Calculated properties

At the r2SCAN+rVV10 level, a surface Ru atom (bonded to 9 Ru, and to 2 C of the adsorbate; 0.1 Å above the adsorbate-free surface's top heavy atom; one of 2 alike) beside reacted Pt(MeCp)Me3 (split into C2H6Pt (on Ru), C6H7 (on Ru) and CH3 (on Ru)) on pristine ruthenium (0001) substrate (coverage = 0.99/nm2) (remark: other products may be lower) shows a minimum Ru–Ru bond length of 2.65 angstrom, a largest bond length d(Ru–Ru) of 2.75 angstrom, a shortest surface–adsorbate Ru–C distance of 2.24 angstrom and a longest surface–adsorbate Ru–C bond of 2.36 angstrom.